Crystal & Space group & Case & Functional & Mo-Al bond length (most elongated bond of this type) under a shear strain of 38.5% [Å] \\
\hline
AlMo$_{3}$ & Pm$\bar{3}$n, no. 223 & structure type Cr$_{3}$Si, shear plane (001), shear direction [010], other σ$_{ij}$ = 0 & r2SCAN meta-GGA & 3.328 \\